Calculated properties

1. Ba₈ZrTi₇O₂₄ (I4mm): r2SCAN NLO coefficient d_powder 10.3 pm/V, maximum SHG coefficient d for parallel pump and harmonic polarizations 12.3 pm/V, Miller's rule coefficient Δ 0.124 pm/V
2. Zr(SO4)2 (Pnma), electrons: HSE06+SOC S (300 K, doping 1e+18 cm⁻³) -671 μV K⁻¹, S (300 K, doping 1e+19 cm⁻³) -472 μV K⁻¹, S (300 K, doping 1e+20 cm⁻³) -275 μV K⁻¹, S (300 K, doping 1e+21 cm⁻³) -88 μV K⁻¹
3. Ba₂SrV₂O₈ (R3m): r2SCAN (remark: has imaginary modes) softest phonon mode frequency (negative if unstable) -110 cm-1, ω_max 935 cm-1, maximum longitudinal phonon frequency at the Gamma point 935 cm-1
4. LaPN₂ (C2/c), at 300 K: r2SCAN κL along a in a single 100 nm grain 3.7 W/m-K, b-axis κph within one 100 nm crystallite 3.1 W/m-K, single-grain lattice thermal conductivity κl (c axis, 100 nm grain) 3.9 W/m-K